DFT results

According to PBEsol+U, bilayer ruthenate Ca<sub>3</sub>Ru<sub>2</sub>O<sub>7</sub> has a static relative permittivity of 19.7.
According to r2SCAN+U and HSE06, Ba<sub>2</sub>TaMoO<sub>6</sub> (Fm-3m) has a static relative permittivity of 20.7.
At the r2SCAN meta-GGA level, B<sub>8</sub>O (Cm) shows a static relative permittivity of 7.0.
At the r2SCAN and r2SCAN+rVV10 level, Na<sub>2</sub>H<sub>2</sub>P<sub>2</sub>O<sub>6</sub>·6H<sub>2</sub>O (C2/c) shows a static relative permittivity of 4.7.
According to r2SCAN+U and HSE06, MgNi<sub>2</sub>O<sub>3</sub> (Immm) has a static relative permittivity of 10.7.
According to r2SCAN+U and HSE06, Zn<sub>2</sub>FeV<sub>3</sub>O<sub>8</sub> (R-3m) has a static relative permittivity of 12.7.
At the r2SCAN+U and HSE06 level, MnP<sub>2</sub>O<sub>6</sub> (manganese(II) metaphosphate) (C2/c) shows a static relative permittivity of 6.2.
At the r2SCAN meta-GGA level, Er<sub>3</sub>O<sub>2</sub>F<sub>5</sub> (Pnma) shows a static relative permittivity of 11.8.
According to r2SCAN+rVV10 and HSE06, C<sub>14</sub>H<sub>14</sub>CoN<sub>8</sub>O<sub>2</sub> (P2<sub>1</sub>/c) has a static relative permittivity of 4.1.
At the r2SCAN and r2SCAN+rVV10 level, AgCuCdSiTe<sub>4</sub> (I-4) shows a static relative permittivity of 12.4.
At the r2SCAN and r2SCAN+rVV10 level, LiAl<sub>2</sub>(OH)<sub>6</sub>Cl layered double hydroxide shows a static relative permittivity of 6.7.
At the r2SCAN and r2SCAN+rVV10 level, Ca<sub>6</sub>N<sub>2</sub>Te<sub>3</sub> (R-3c) shows a static relative permittivity of 13.8.
According to r2SCAN meta-GGA, Y<sub>4</sub>N<sub>2</sub>Te<sub>2</sub>S (C2/m) has a static relative permittivity of 15.9.
According to r2SCAN meta-GGA, KPO2F2 (Pnma) has a static relative permittivity of 5.0.
At the r2SCAN meta-GGA level, Ruddlesden–Popper Li<sub>2</sub>La<sub>2</sub>Ti<sub>3</sub>O<sub>10</sub> shows a static relative permittivity of 107.0.
According to r2SCAN and r2SCAN+rVV10, Ca<sub>6</sub>ZrSe<sub>8</sub> (Fm-3m) has a static relative permittivity of 12.1.
According to r2SCAN meta-GGA, Ca<sub>2</sub>Nb<sub>2</sub>O<sub>7</sub> (calcium pyroniobate) (C2/m) has a static relative permittivity of 11.0. Experimentally, Ca2Nb2O7 (P21) has a static permittivity of 45 (298 K, approximate, at 50 MHz).
According to r2SCAN and r2SCAN+rVV10, AuSO4 (Pbca) has a static relative permittivity of 5.9.
At the r2SCAN+U and HSE06 level, szomolnokite (FeSO<sub>4</sub>·H<sub>2</sub>O) (C2/c) shows a static relative permittivity of 6.8.
According to r2SCAN meta-GGA, LaMoN3 (R3c) has a static relative permittivity of 66.9.
According to r2SCAN meta-GGA, Ba<sub>7</sub>Pd(BO<sub>3</sub>)<sub>6</sub> (R-3) has a static relative permittivity of 11.7.
At the r2SCAN meta-GGA level, ZnSO<sub>4</sub> (anhydrous zinc sulfate) (Cmcm) shows a static relative permittivity of 9.9.
At the r2SCAN and HSE06 level, marcasite lithium superoxide (Pnnm) shows a static relative permittivity of 6.7.
At the r2SCAN+U and HSE06 level, mullite-type BiMn<sub>2</sub>O<sub>5</sub> shows a static relative permittivity of 25.5.